Simulation summary

LiMgNiIn (F-43m, #216); DFT (r2SCAN); r2SCAN resistivity of a square wire of width 8 nm at room temperature 16.5 micro-ohm cm
SrCu4P3 (P4/mmm, #123); DFT (r2SCAN); r2SCAN resistivity of a square wire of width 8 nm at room temperature 40.6 micro-ohm cm
Sc2MgRu (P4/mmm, #123); DFT (r2SCAN); r2SCAN resistivity of a square wire of width 8 nm at room temperature 14.6 micro-ohm cm
Th3NiGa2Al3 (P-62m); DFT (r2SCAN); r2SCAN resistivity of a square wire of width 8 nm at room temperature 87.1 micro-ohm cm
KHg2 (Imma, #74); DFT (r2SCAN); r2SCAN resistivity of a square wire of width 8 nm at room temperature 66.4 micro-ohm cm
BaZn2Sn2 (P4/nmm, #129); DFT (r2SCAN); r2SCAN resistivity of a square wire of width 8 nm at room temperature 38.2 micro-ohm cm
MgIr4Al3 (P4/mmm); DFT (r2SCAN); r2SCAN resistivity of a square wire of width 8 nm at room temperature 13.2 micro-ohm cm; electronic contribution to the thermal conductivity at room temperature 450 W m-1 K-1
Li2PtP (R-3m, #166); DFT (r2SCAN); r2SCAN resistivity of a square wire of width 8 nm at room temperature 20.8 micro-ohm cm
Li2BeSi (R-3m, #166); DFT (r2SCAN); r2SCAN resistivity of a square wire of width 8 nm at room temperature 46.4 micro-ohm cm
ThCu2Si2 (I4/mmm, #139); DFT (r2SCAN); r2SCAN resistivity of a square wire of width 8 nm at room temperature 46.3 micro-ohm cm
ZrNiBe4 (P-6m2, #187); DFT (r2SCAN); r2SCAN resistivity of a square wire of width 8 nm at room temperature 20.6 micro-ohm cm
Li2PdAg3 (P-3m1, #164); DFT (r2SCAN); r2SCAN resistivity of a square wire of width 8 nm at room temperature 7.1 micro-ohm cm
Y2PBr2 (P-3m1); DFT (r2SCAN); r2SCAN resistivity of a square wire of width 8 nm at room temperature 37.0 micro-ohm cm
TiV4B4P3 (P-6m2, #187); DFT (r2SCAN); r2SCAN resistivity of a square wire of width 8 nm at room temperature 36.7 micro-ohm cm
Ta3ReTc2 (P-3m1, #164); DFT (r2SCAN); r2SCAN resistivity of a square wire of width 8 nm at room temperature 22.7 micro-ohm cm
MgNb2B6 (P6/mmm); DFT (r2SCAN); r2SCAN resistivity of a square wire of width 8 nm at room temperature 23.9 micro-ohm cm
HfZnGaAl (Pmmm); DFT (r2SCAN); r2SCAN resistivity of a square wire of width 8 nm at room temperature 25.6 micro-ohm cm
CaNiIn4 (Cmcm, #63); DFT (r2SCAN); r2SCAN resistivity of a square wire of width 8 nm at room temperature 22.9 micro-ohm cm
PdTl2 (I4/mcm, #140); DFT (r2SCAN); r2SCAN resistivity of a square wire of width 8 nm at room temperature 45.0 micro-ohm cm
LuTe (P63/mmc); DFT (r2SCAN); r2SCAN resistivity of a square wire of width 8 nm at room temperature 52.3 micro-ohm cm
PrNi2Si2 (I4/mmm, #139); DFT (r2SCAN); r2SCAN resistivity of a square wire of width 8 nm at room temperature 21.3 micro-ohm cm
Rb2Na5CaH4 (P4/mmm, #123); DFT (r2SCAN); r2SCAN resistivity of a square wire of width 8 nm at room temperature 28.3 micro-ohm cm
KCu2Si (R-3m, #166); DFT (r2SCAN); r2SCAN resistivity of a square wire of width 8 nm at room temperature 19.1 micro-ohm cm
AcRuGe (P4/nmm, #129); DFT (r2SCAN); r2SCAN resistivity of a square wire of width 8 nm at room temperature 52.3 micro-ohm cm